Simulation summary

crystal	case	method	remark	surface energy (mean of both faces) [J/m2]	energy relative to the bulk monoclinic (P21/c) phase [meV per cation]	energy of the crystal that it was cut from relative to the bulk monoclinic (P21/c) phase [meV per cation]	magnitude of the difference between its faces' vacuum levels [eV]
t-ZrO$_2$ (110) slab in vacuum (P42/nmc, 6 cation layers)	hkl for a 3.6 × 3.6 × 5.2 Å cell, adsorbate-free, in-plane cell optimized, areas quoted as cleaved	LDA on r2SCAN+rVV10 geometries	not checked against measurements	1.9	590.7	54.7	0.01